When S on As's site next to interstitial H in zinc-blende GaAs in F-43m (net spin 0 μB at charge +2 and 1 μB at charge +1, in a metastable form at charge +1) is calculated with HISS (remark: one charge is never the lowest (negative U); the pair isn't bound at some charges; from an extrapolated curve; such barriers missed their lab check, and real ones can be far lower), the electron capture barrier E$_{b}$ (classical, CCD, initial charge state q = +2) is 0.06 eV.